| Crystal | Case | Method | Remark | Arrhenius activation energy referenced to the adsorbed state at 250 °C [eV] | Decadic logarithm of the rate coefficient in s⁻¹ for reaction out of the adsorbed state at 250 °C | log10 of the reaction probability at 250 °C |
|---|---|---|---|---|---|---|
| H-passivated 4H-SiC(0001) with one H atom per top-layer Si | reaction Si-H* + HfCl4 → Si-Cl* + HfHCl3, 0.98 nm² cell, gas at 10 Pa | transition-state theory on HSE06-D3(BJ)//r²SCAN+rVV10 | r2SCAN+rVV10 missed its lab check on sticking probabilities; on the hexagonally stacked one of this polytype's two terraces | 1.43 | -2.0 | -14.1 |